initially bare RuAl(110), after adsorbing 8.0 O per nm², 1.00 nm² cell
functional: r2SCAN+rVV10
remark: a rebuilt layer, which a real surface needn't reach; r2SCAN+rVV10's magnetism here may be an artefact
Q_Bader (mean, before modification) of surface Al that ends up bonded to 2 added O: 1.72 e
Q_Bader (mean, after modification) of surface Al bonded to 2 added O: 2.10 e
pre-modification average Al–Ru back-bond distance (bonds that remain unbroken) at surface Al sites that bind 2 added O: 2.571 angstrom
avg. Al-Ru back bond length, modified surface, intact bonds, surface Al with 2 added O: 2.666 angstrom

N-covered Cu(100) at a coverage of 15.8 N atoms/nm², starting from the clean surface, 1.01 nm² cell
functional: r2SCAN+rVV10
remark: a rebuilt layer, which a real surface needn't reach
mean Bader charge before the modification, lifted surface Cu bonded to 2 N of the added atoms: -0.02 e
⟨q_Bader⟩ after modification, lifted surface Cu bonded to 2 added N: 0.57 e
mean Cu–Cu back-bond length before modification (intact bonds, lifted surface Cu bonded to 2 added N): 2.505 angstrom
average length of the intact Cu–Cu back bonds after surface modification, for a lifted surface Cu bonded to 2 added N: 2.644 angstrom

Br-covered Pt(111) at a coverage of 1.2 Br atoms/nm², starting from the clean surface, 0.80 nm² cell
functional: r2SCAN+rVV10
remark: r2SCAN+rVV10's magnetism here may be an artefact
Q_Bader (mean, before modification) of surface Pt that ends up bonded to 1 added Br: -0.06 e
Q_Bader (mean, after modification) of surface Pt bonded to 1 added Br: 0.01 e
initial mean bond distance to back-bonded Pt neighbors, intact bonds, for surface Pt that takes up 1 added Br: 2.782 angstrom
mean Pt–Pt back-bond length after modification, intact back bonds of surface Pt bonded to 1 added Br: 2.814 angstrom

initially bare Si0.5Ge0.5(100), with buckled dimers (p(2×2)), after adsorbing 13.1 F per nm², 1.23 nm² cell
functional: r2SCAN+rVV10
remark: a rebuilt layer, which a real surface needn't reach; one random arrangement of the alloy
mean Bader charge before the modification, lifted surface Si bonded to 3 F of the added atoms: 0.04 e
⟨q_Bader⟩ after modification, lifted surface Si bonded to 3 added F: 2.65 e
mean intact Si–Ge back-bond length prior to modification for a raised surface Si atom that binds 3 added F: 2.460 angstrom
mean d(Si–Ge) of intact back bonds after modification (lifted surface Si bearing 3 added F): 2.366 angstrom

monolayer MoS2 with 11.5 O per nm² adsorbed, 1.40 nm² cell
functional: r2SCAN+rVV10
remark: a rebuilt layer, which a real surface needn't reach
mean Bader charge before the modification, lifted surface S bonded to 2 O of the added atoms: -0.66 e
⟨q_Bader⟩ after modification, lifted surface S bonded to 2 added O: 2.16 e

initially bare amorphous Al2O3, after adsorbing 9.9 HCl per nm², 1.11 nm² cell
functional: r2SCAN+rVV10
remark: a rebuilt layer, which a real surface needn't reach; one patch of a glass that a learned potential made
mean Bader charge before the modification, lifted surface O bonded to 1 H of the added atoms: -1.74 e
⟨q_Bader⟩ after modification, lifted surface O bonded to 1 added H: -1.52 e
mean intact O–Al back-bond length prior to modification for a raised surface O atom that binds 1 added H: 1.869 angstrom
mean d(O–Al) of intact back bonds after modification (lifted surface O bearing 1 added H): 1.820 angstrom

a rearranged form of amorphous SiO2 with F, after replacing 2.8 O per nm² by 2 F each, 1.45 nm² cell
functional: r2SCAN+rVV10
remark: one patch of a glass that a learned potential made
Q_Bader (mean, before modification) of surface Si that ends up bonded to 1 added F: 3.37 e
Q_Bader (mean, after modification) of surface Si bonded to 1 added F: 3.38 e
pre-modification average Si–O back-bond distance (bonds that remain unbroken) at surface Si sites that bind 1 added F: 1.619 angstrom
avg. Si-O back bond length, modified surface, intact bonds, surface Si with 1 added F: 1.607 angstrom

HCl-adsorbed rutile SnO2(110) (surface density 0.8 HCl nm⁻², no preadsorbed species), 1.29 nm² cell
functional: r2SCAN+rVV10
remark: sensitive to the slab's thickness
Q_Bader (mean, before modification) of surface O that ends up bonded to 1 added H: -1.22 e
Q_Bader (mean, after modification) of surface O bonded to 1 added H: -1.26 e
pre-modification average O–Sn back-bond distance (bonds that remain unbroken) at surface O sites that bind 1 added H: 1.978 angstrom
avg. O-Sn back bond length, modified surface, intact bonds, surface O with 1 added H: 2.112 angstrom